Calculated properties

Crystal	Case	Theory	Remark	Shortest bond length between an S atom of the adsorbate and an Ni atom of the surface [Å]	Largest Δd(S-H) on adsorption [Å]
H2S adsorption complex on clean Ni(100)	undissociated, 1.04 molecules/nm²	r2SCAN+rVV10	at best metastable, as a reacted form is lower in r2SCAN+rVV10	2.14	0.018